- cubic tungstic oxide: HSE06 calculated minimum vertical band gap 2.815 eV; vs expt.: WO3 (P21/c): smallest direct gap 3.5 eV (direct optical gap, photoelectrochemical)
- In₇Te (#225), +1.5% uniaxial deformation along [110]: vdW-DF3-opt1 (remark: doubtful: the k-mesh, or the interpolation on it, may be too coarse) electronic DOS in a window of about ±0.2 eV centered on the Fermi energy 0.383 states/eV per atom, strain energy 0.546 meV atom⁻¹, σ (uniaxial, tension positive) 0.449 GPa
- Te₃As₄ (#166), (0001)-plane biaxial strain: +2.4%, cell clamped out of plane: r2SCAN+D4 calculated E_gap 0.00 eV
- Co₃Sr₂O₃S₂ (#55), in the unit cell of Sr₂Fe₃O₃S₂: PBEsol mean nearest-neighbour (NN) spacing 2.184 Å, first-shell ⟨d⟩ at the Co site 1.992 Å